Computed values

Within DFT-r2SCAN, an O atom (bonded to 1 In and 2 Ga; 2.69 Å from the defect) at an O vacancy (charge 0; the missing O was bonded to 2 Ga and 1 Zn; nearest metals Ga at 1.6 Å, Ga at 1.7 Å, Zn at 2.6 Å, Ga at 3.3 Å and Zn at 3.5 Å) in reduced-density amorphous InGaZnO4 (ρ = 5.24 g cm⁻³) (remark: not checked against measurements; a learned potential made the glass; with the core hole its sign may differ) is found to have an initial-state contribution to the O 1s binding energy shift from the average over O atoms in the defect-free film of 0.47 eV and an initial-state O 1s core-level shift (CLS) from the same atom's binding energy in the pristine structure of -0.06 eV.
Within transition-state theory on RPBE//r2SCAN+rVV10, the etch step (*O)SiF3 + *Si-F → *O-*Si + SiF4(g) (SiF4 leaving, with a neighbour's F; once the site has reacted with 2 HF) on F-covered α-cristobalite SiO2(101), 4.9 F per nm² (1.63 nm² slab cell) (remark: r2SCAN+rVV10 missed its lab check on barriers; a lower path may exist) is found to have a log10 of the first-order rate constant k (s⁻¹) for crossing the barrier at 25 °C of -41.6, a log10 of the first-order rate constant k (s⁻¹) for crossing the barrier at 250 °C of -18.6 and a log10 of the first-order rate constant k (s⁻¹) for crossing the barrier at 600 °C of -6.4.